## (001) silicon with a SiO<sub>2</sub> overlayer, Si dangling bond (backed by three Si, a model of the Pb1 centre) with Al in place of the Si near the interface, 0.7 Å deep in Si, measured from interface 2
DFT-HSE06 results
remark: one site in one model
net magnetic moment (spin only) in charge state 0: 0.00 Bohr magnetons
nearest-neighbour distance of the Al atom (Al–Si), q = 0: 2.395 Å
IAO-based partial atomic charge on Al at total charge 0: 0.17 e

## gas-phase reaction V(NHMe)4 → VH(NHMe)3 + HN=CH2
ωB97M(2)//PBE0-D3(BJ) results
remark: not checked against measurements
reaction enthalpy ΔH<sub>r</sub> at T = 298 K: 204.5 kJ/mol

## SiO<sub>2</sub>/4H-SiC(11-20) interface with one nearby C atom replaced by Si, 0.3 Å into the 4H-SiC from interface 2, at a site bonded to 1 O + 3 Si
TASK results
remark: one site in one model; includes a wider rearrangement of the stack; its depth differs with its charge; the same calculation in HSE06 missed its lab check
U_eff (q = +1): 0.46 eV
U_eff (q = 0): 2.91 eV
U_eff (q = -1): -1.39 eV

## zircon-type HfSiO<sub>4</sub>, interstitial hydrogen atom, global-minimum configuration found for each charge state
DFT-r2SCAN results
remark: not checked against measurements
minimum eigenvalue of the elastic dipole tensor P(q = +1), electron chemical potential at the VBM (positive for a defect that expands the host): -0.4 eV
middle eigenvalue of the elastic dipole tensor, charge state +1, E<sub>F</sub> at the valence band maximum (positive for lattice expansion): 2.4 eV
largest principal value of the elastic dipole tensor in charge state +1 with the Fermi level at the VBM (positive for lattice expansion): 5.9 eV

## AlH(2,4-pentanedionate) on IrAl(110) with Al/Ir termination, acac: acetylacetonate
RPBE//rev-vdW-DF2 results
remark: the same calculation in rev-vdW-DF2 missed its lab check; a bond is so stretched that an adsorbate may be little more than its pieces
formation energy (reference phases: Al(s), CH<sub>4</sub>(g), H<sub>2</sub>O(g), H<sub>2</sub>(g)): 2.72 eV

## CdCu<sub>2</sub> Laves phase (P6<sub>3</sub>/mmc)
r2SCAN + SOC + Boltzmann transport results
remark: the same calculation in r2SCAN missed its lab check
a-axis phonon-limited resistivity at 295 K: 6.40 μΩ cm
phonon-limited electrical resistivity along c at 295 K: 8.33 μΩ cm
direction-averaged phonon-limited resistivity at 295 K: 6.93 μΩ cm

## hexagonal wurtzite AlN containing scandium on 50% of cation sites, arranged as whole columns along [0001], unstressed, Al<sub>24</sub>Sc<sub>24</sub>N<sub>48</sub> simulation cell, collective (uniform) polarization switching through a layered hexagonal intermediate structure
r2SCAN+rVV10 results
spontaneous polarization P<sub>s</sub> (half the switched charge along c): 88.1 μC/cm²
mean displacement of the anion sublattice relative to the cation sublattice: 0.853 Å
effective charge of an anion over its travel: -3.10 e

## a-InZnO (In:Zn = 2:1), In atom (with a share of the trapped electrons; neighbours O at 2.08, 2.13 and 2.13 Å; nearest metal In at 2.71 Å; 3.49 Å from the defect) at interstitial H (charge -1; as a hydroxyl; nearest metals Zn at 2.2 Å, In at 2.6 Å, Zn at 2.9 Å, In at 3.1 Å and In at 3.1 Å)
LAK ΔSCF on r2SCAN geometries results
remark: not checked against measurements; a learned potential made the glass; the structure isn't a minimum in HSE06; it may ionize in a larger cell; metals trap two of the electrons, and in HSE06 such forms are almost never as stable as charge +1; includes a lasting rearrangement of the glass; without the cell's charged background, about 0.2 eV higher per unit of positive charge
In 3d core-level binding energy shift relative to the In average in the defect-free film: -0.06 eV